DFT results

triclinic Br2ClIn (P1), I on the Cl site (site 2 of 2), 1 of 8 replaced by r2SCAN+D4 (remark: doubtful: it includes the strain energy of another functional's geometry) -> energy of substitution 0.80 eV
tetragonal CuPS3 (P42/mnm), Sn on the P site, 1 of 8 replaced by DFT (PBEsol) -> energy of substitution 0.24 eV
trigonal BaGa2LaPd2 (P-3m1), Au on the Pd site, 1 of 8 replaced by DFT (PBEsol) (remark: doubtful) -> energy of substitution 0.01 eV
tetragonal Au2CuIn2Sn (P-4m2), Pt on the Cu site, 1 of 4 replaced by DFT (PBEsol) -> energy of substitution -0.28 eV